[r2SCAN on r2SCAN+rVV10 geometries] borophosphosilicate glass with three B and two P to 14 Si (modelled as Si28B6P4O75), reaction Si-O + HCl → Si-Cl + H-O of one molecule with one Si-O bond, at one 1.61 Å bond picked for a low transition state, with the attacked Si bonded to 4 O, and the leaving O to 2 Si at an angle of 140° to the bond (remark: barely checked against measurements; the glass is a bond-switching model; probably about 0.2 eV too low, to judge by coupled cluster on molecules; the highest of 2 saddles; the attacked bond doesn't fully break): transition-state energy (relative to the free gas and the empty glass) = 1.29 eV, activation barrier (from the molecule's lowest state beside the bond) = 0.99 eV
[B3LYP-D4/C-PCM] Ge-Si bond-breaking step in wet etching of SiGe (modeled by the GeH2(SiH3)-SiH3 cluster) by liquid water, 1 M etchant, no further explicit water, direct path not via an adduct (remark: this method missed its lab check; ωB97M-V's barriers for Ge and SiGe are far above those from measured etch rates): Gibbs energy rise at 25 °C (between the two points that set ωB97M-V's barrier) = 219.6 kJ/mol
[r²SCAN] Ru at the Rh(111)/TiN(111) coincidence interface with N-terminated TiN, solute on the most compressed Rh site, one per 1.00 nm², 16:13 cell match, 13.9° rotation, TiN strain -0.4% and -0.4% (remark: not checked against measurements; an idealized interface, with no sites tried inside the TiN): segregation energy from a substitutional site in bulk Rh (negative if bound) = 0.01 eV
[DD-PBE0 on HSE06 geometries] alpha-Al2O3 (R-3c), Si on Al's site next to Zn on Al's site, charge -1, spin 1/2, about C1 symmetry, nucleus: Zn with 6 O at 1.92 to 2.20 Å, part of the defect, 3.48 Å from the atom with the most spin (remark: this charge is never the stable one; the isotropic part lacks core polarization): isotropic ⁶⁷Zn hyperfine coupling a = 5.52 MHz, axial ⁶⁷Zn hyperfine coupling b (A∥ = a + 2b) = 0.25 MHz
[HSE06-D3(BJ)//r2SCAN+rVV10] (0001) face of alpha-quartz SiO2 bearing 9.7 fluorine atoms per square nanometer, etch step (*O)SiF3 + CH3F(g) → *OCH3 + SiF4(g) (CH3F breaking the last Si-O back bond; once the site has reacted with 1 HF), computational cell spanning 1.44 nm² in the surface plane (remark: r2SCAN+rVV10 missed its lab check on barriers; a barrierless path may exist; a higher saddle may lie on the way; other bonds change too; the saddle covers only a later part of the step): activation barrier (from the adsorbed state) = 3.42 eV, transition-state energy (relative to the separated reactants) = 3.21 eV, overall barrier (largest rise from any state to a later one, desorption included) = 3.42 eV
[LAK on r2SCAN geometries] amorphous 2:1:3 indium-gallium-zinc oxide, O atom (bonded to 2 In and 2 Zn at 1.90 to 2.21 Å), quenched, defect-free, sample ID 6 (remark: such values missed their lab check; a learned potential made the glass): quadrupole coupling C_Q of ¹⁷O = 3.07 MHz
[DD-PBE0 on HSE06 geometries] monoclinic ZrO2 (P21/c), Cl on O's site next to N on O's site, charge +1, spin 1/2, on the O site with 3 Zr at a mean 2.09 Å and the O site with 3 Zr at a mean 2.09 Å, about C1 symmetry, nucleus: Zr with 5 O at 2.05 to 2.19 Å, 1 N at 2.23 Å and 1 Cl at 2.45 Å, 2.23 Å from the atom with the most spin (remark: this charge is never the stable one; the isotropic part lacks core polarization): axial ⁹¹Zr hyperfine coupling b (A∥ = a + 2b) = 0.50 MHz
[r2SCAN + T-matrix] C (Fd-3m), Mg on C's site, neutral, 2 unpaired electrons (remark: not checked against measurements; leaves out scattering by the defect's spin or reorientation; rough, as its spin state depends on the k-points; rough, as a distortion around the defect is nearly unstable; sensitive to a small gap between the defect's levels): lowest resonant phonon-scattering frequency (sharp or broad, from the scattering phase shifts) = 3.5 THz
[r²SCAN] rutile TiO2 (P42/mnm), Mg on Ti's site next to interstitial H, charge -1, C1 symmetry, local vibrational mode: the highest of 2, mainly a stretch of O-H (remark: the perfect host has unstable modes in r2SCAN; the neighbours' giving way would lower it by roughly 1%): anharmonic fundamental wavenumber (along this mode alone) = 3351 cm-1, anharmonic first-overtone wavenumber = 6480 cm-1, anharmonic fundamental wavenumber (with D in place of H) = 2479 cm-1, anharmonic H/D wavenumber ratio = 1.351, anharmonic change of the wavenumber (from the harmonic one) = -5.7 %
[r2SCAN+rVV10] Al3O3N with an amorphous structure, one N2 molecule (remark: not checked against measurements; a learned potential made the glass; for the intact gas, which may also react with the glass; in some cells the gas is partly an ion, which semilocal DFT favours, or one of the path's saddles is unconfirmed, so the barrier may be too low, or a lower path may be missing): barrier to permeation (highest point of the easiest path through the glass, relative to the free gas, median over 5 cells) = 4.91 eV, barrier to permeation with zero-point energy (highest point of the easiest path through the glass, relative to the free gas, median over 5 cells) = 4.99 eV, barrier to diffusion (highest point of the easiest path through the glass, relative to the lowest site, median over 5 cells) = 3.15 eV, barrier to diffusion with zero-point energy (highest point of the easiest path through the glass, relative to the lowest site, median over 5 cells) = 3.16 eV
[r²SCAN] N dangling-bond site backed by two Si with F added, close to the Si3N4/polar-Al0.25Ga0.75N interfaces, 1.8 Å into amorphous Si3N4 from interface 2 (N face, (000-1), of Al0.25Ga0.75N) (remark: one site in one model; shallow levels aren't counted; a lower structure may be missing; the passivant doesn't stay bonded at the defect; the defect moves or rebonds away from this site; a nearby site is lower; a lower state of another sort isn't counted; the carrier is trapped on other atoms nearby): stable charge with the Fermi level at the VBM of Al0.25Ga0.75N = 1 e, stable charge with the Fermi level at the CBM of Al0.25Ga0.75N = -2 e
[rev-vdW-DF2] CH2OH* on CO-precovered Ru(0001), 5.9 CO nm⁻², 1.02 nm² of surface per periodic cell: net Bader charge on the adsorbate = -0.15 e, work function change on adsorption = -0.27 eV, highest harmonic wavenumber of the adsorbate = 3390 cm-1